DFT results

an O vacancy near the interface of amorphous Al2O3 on amorphous InGa3Zn2O8, 0.7 Å into the amorphous Al2O3 from interface 1
functional: TASK
remark: one site in one model; one charge is only metastable; includes a wider rearrangement of the stack; an unsure charge correction; a lower structure may be missing; the same calculation in HSE06 missed its lab check
(+2/+1) charge transition level above the VBM of amorphous InGa3Zn2O8: 3.63 eV
(+2/0) charge transition level above the VBM of amorphous InGa3Zn2O8: 3.34 eV

oxygen vacancy with incorporated nitrogen near the interface between amorphous HfO2 and the amorphous InGa3Zn2O8 beneath it, 1.4 Å deep in a-InGa3Zn2O8, measured from interface 1
functional: r2SCAN
remark: one site in one model; the glass itself may hold the carrier; the passivant doesn't stay bonded at the defect; includes a wider rearrangement of the stack; its depth differs with its charge; the same calculation in HSE06 missed its lab check
(+5/+4) charge transition level above the VBM of amorphous InGa3Zn2O8: 1.37 eV
(+4/+1) charge transition level above the VBM of amorphous InGa3Zn2O8: 1.65 eV